Computed values

When ScMgMo [P4/nmm] is calculated with r2SCAN, the line resistivity at 8 nm linewidth and 300 K (square cross-section, r2SCAN with any spin-orbit coupling correction) is 26.7 μΩ-cm, the Drude relaxation time at 300 K (r2SCAN, with any spin-orbit correction) is 13.9 fs, the phonon contribution to the resistivity at 77 K from Ziman's formula with the r2SCAN functional and any spin-orbit coupling (SOC) correction is 2.70 μΩ-cm, the ωp (r2SCAN + SOC correction, if any) is 4.03 eV, the r2SCAN phonon-limited temperature coefficient of resistivity α at 300 K with any correction for spin-orbit coupling is 0.375 % per K and the resistivity along the most resistive direction divided by that along the least resistive (r²SCAN, any spin-orbit correction included) is 2.79.
We ran r2SCAN on the (013) surface of Ho2Ni2Al [Immm] (no spin) and found that its surface energy γ is 1.46 J/m².
We ran HSE06 on SmAgO2 [R-3m] (remark: 4f levels left out) and found that its computed direct band gap is 4.25 eV.
We ran r²SCAN+rVV10 on the (12-1) surface of AsSe2 [P21] and found that its surface energy γ is 0.25 J/m².
We ran r2SCAN on ScSbS3 [P21/m] and found that its EPC constant λ at an n-type doping level of 0.05 electrons/atom (r2SCAN) is 0.52, its α²F-weighted log-average phonon energy from r2SCAN with 0.05 excess electrons per atom is 13.9 meV, its superconducting critical temperature Tc at an electron doping of 0.05 per atom (anisotropic theory, r2SCAN) is 2.1 K and its Tc at 0.05 e/atom electron doping (r2SCAN) is 1.9 K.
Measurements on SrO2 (I4/mmm) find a formation enthalpy of -153.6 kcal/mol (298 K). We ran r2SCAN on SrO2 (strontium dioxide) [Immm] and found that its formation energy from the elements is -2.08 eV atom⁻¹.
When Sc3AsS2 [Immm] is calculated with r2SCAN, the density is 4.07 g/cm^3, the energy relative to competing phases is 7 meV/atom, the cohesive energy of the solid is 5.43 eV atom⁻¹ and the DOS(EF) is 0.46 per eV per atom.
We ran PBEsol on rock-salt ScBi [Fm-3m] and found that its formation energy from the elements is -0.74 eV atom⁻¹.
We ran r2SCAN on the (110) face of CaFeSi2O6 hedenbergite and found that its ionisation energy is 3.82 eV.
We ran r2SCAN on Ta2WOs [Fm-3m] and found that its density is 18.73 g/cm^3, its energy relative to competing phases is -39 meV/atom, its cohesive energy of the solid is 8.35 eV atom⁻¹ and its DOS(EF) is 0.23 per eV per atom.
When MgCdSe2 [P-4m2] is calculated with r2SCAN, the density is 4.46 g/cm^3, the energy relative to competing phases is 4 meV/atom and the cohesive energy of the solid is 3.08 eV atom⁻¹.
We ran r²SCAN+U on SrCaNi(PO4)2 [P-1] and found that its net spin moment is 0.00 μ_B/atom.